Computed values

In₃AlGa₂Se₆, free-standing 2D crystal, in-plane strain: +1.2%, biaxial
functional: PBEsol
average electron effective mass: 0.17 m0

TaN [I4₁md]
functional: GLLB-SC
average electron effective mass: 0.51 m0

HgZnGa4S8 [C2]
functional: PBE
average electron effective mass: 0.21 m0

sidorenkite (Na₃MnCPO₇), +1% [001] uniaxial strain
functional: PBEsol
average electron effective mass: 0.53 m0